First-principles data

ScNbMnFe [P-43m] by vdW-DF-cx (remark: doubtful: it includes the strain energy of another functional's geometry) -> E_form -0.12 eV per atom